Compound; Symmetry; Functional; Bulk modulus B_0 [GPa]
Sc3InO; Cmcm; r²SCAN; 99
La3Al; Pm-3m; r²SCAN; 39
RuY3O7; C2221; r²SCAN; 147
PaCa2Li3S6; C2/m; r²SCAN; 40
AgPdRh2Ba6; R3; r²SCAN; 24
Co4ZrHfB4; P4/mmm; r²SCAN; 252
Bi3Ag25O18; P-3; r²SCAN; 86
C6H8AgN3O2; P21; r²SCAN+rVV10; 25
GaCu4La; F-43m; r²SCAN; 104
RhZrSi; Pnma; r²SCAN; 192
Zr2Ge; I4/mcm; r²SCAN; 127
Al2Pt3La; P6/mmm; r²SCAN; 159